Simulation summary

1. gaseous InMe2(OtBu), name: (tert-butoxo)dimethylindium: r2SCAN-D4//ωB97X-D3(BJ) (remark: not checked against measurements; an electronic state is unsure) vertical ionization energy 8.42 eV
2. palladium (110) surface, bare before adsorption, with 4.7 × 10¹⁴ Cl atoms/cm² adsorbed, reaction HCl(g) → Cl(surface) + 1/2 H2(g), 0.86 nm² cell: RPBE//r2SCAN+rVV10 (remark: r2SCAN+rVV10 missed its lab check; its electronic state is in doubt; r2SCAN+rVV10's magnetism here may be an artefact) mean reaction energy (from zero up to this coverage) -0.54 eV
3. surface reaction BN(ads) → B(ads) + N(ads) on Ru(10-15): harmonic transition-state theory on RPBE//rev-vdW-DF2 log10 of the forward rate constant in s⁻¹ (200 °C) -2.1, log10 of the forward rate constant in s⁻¹ (300 °C) 0.5, log10 of the forward rate constant in s⁻¹ (400 °C) 2.3, log10 of the backward rate constant in s⁻¹ (300 °C, per site at unit coverages) 1.7
4. α-quartz germanium dioxide [No. 152], diffusion of O-site N via O vacancies, path: the lowest for long-range travel, charge -1: DFT-PBEsol (remark: a rival form or path lies close; depends on the cell's size; not checked against measurements) lowest principal value of the saddle's elastic dipole less the ground state's orientation average (positive if it expands the crystal) -3.7 eV, middle principal value of the saddle's elastic dipole less the ground state's orientation average (positive if it expands the crystal) 3.8 eV, highest principal value of the saddle's elastic dipole less the ground state's orientation average (positive if it expands the crystal) 9.4 eV